Computed values

Crystal & System & Theory & Result \\
\hline
second activated complex formed as HF acts with H3O⁺ to break the Y–O bond of YF2(H2O)-OY(OH)2(H2O) (a cluster mimicking Y2O3) in aqueous solution & 3 further explicit waters, etchant at 1 mol/L, its parts already together, a path on which the metal first binds the new group; at this point: Y-O breaks & B3LYP-D4/C-PCM & Y(central)–O(leaving) bond length 3.192 Å; magnitude of the imaginary wavenumber 92 1/cm \\
second intermediate in the aqueous cleavage of the Y-O bond of Y(OH)2(H2O)-OSi(OH)3 (a cluster model of a silicate of Y) by H2O2 (keeping its O-O bond) & 3 further explicit waters, etchant at 1 mol/L, a path on which the metal first binds the new group; at this point: with the bond whole and a new group other than water on the metal & B3LYP-D4/C-PCM & Y(central)–O(leaving) bond length 2.322 Å \\
third transition state in the aqueous cleavage of the Y-O bond of Y(OH)2(H2O)-OY(OH)2(H2O) (a cluster model of Y2O3) by HF with H3O⁺ & 3 further explicit waters, etchant at 1 mol/L, its parts already together, a path on which the metal first binds the new group; at this point: Y-O breaks & B3LYP-D4/C-PCM & Y(central)–O(leaving) bond length 2.769 Å; magnitude of the imaginary wavenumber 105 1/cm \\
gaseous YO & name: yttrium monoxide & ωB97X-D3(BJ) & r(Y-O) 1.787 Å \\
the first intermediate in the aqueous cleavage of the Y-O bond of Y(OH)F(H2O)-OY(OH)2(H2O) (a cluster model of Y2O3) by HF & 3 further explicit waters, etchant at 1 mol/L, a path on which the metal first binds the new group; at this point: with the bond whole and a new group other than water on the metal & B3LYP-D4/C-PCM & Y(central)–O(leaving) bond length 2.258 Å \\